Simulation summary

Al diffusion along the coincidence interface of Cu(111) with two sheets of graphene, supercell with 12:13 surface unit cells, rotation angle 16.1°, in-plane strains in graphene of -1.5% and -1.5%; rev-vdW-DF2 (remark: the same calculation in r2SCAN missed its lab check; an idealized interface); Em(Al_Cu–V_Cu) along [-101]: 0.61 eV; Em(Al_Cu–V_Cu) along [1-21]: 0.61 eV; diffusion barrier of the Al interstitial or interstitialcy along [-101]: 0.85 eV; diffusion barrier of the Al interstitial or interstitialcy along [1-21]: 0.85 eV
interphase-boundary diffusion of Al along the coincidence-matched Cu(111)/W(110) interface, 10:8 interface supercell, azimuthal rotation 5.3°, misfit strain of -0.3% and -2.3% taken up by W; RPBE (remark: the same calculation in r2SCAN missed its lab check; an idealized interface); Em(Al_Cu–V_Cu) along [-101]: 0.81 eV; Em(Al_Cu–V_Cu) along [1-21]: 0.75 eV